DFT results

r2SCAN ΔSCF on HSE06 geometries run on Al2O3/SiO2 bilayer on (001) silicon, Al atom (bonded to 4 O at 1.74 to 1.80 Å; 4.5 Å into the amorphous Al2O3 from the SiO2/Al2O3 interface nearest the channel's lower face) in a stack (remark: atoms' shifts narrowly missed their lab check; one small model of the interface; the frozen core made Al's shifts 12% off in test molecules) finished: Al 2p CLS vs. mean BE inside a-Al2O3 = -0.43 eV
RPBE ΔSCF on r2SCAN+rVV10 geometries run on clean (110) surface of NiAl, O atom (in CO; bonded to C) of reacted CO2 (split into O (on Al and Ni) and CO (on Ni)), adsorbed at an areal density of 1.08/nm² (remark: its lab check passed, but had no case like this; other products may be lower) finished: binding energy of the O 1s photoemission line (zero at the Fermi level, calibrated using one measured line) = 532.39 eV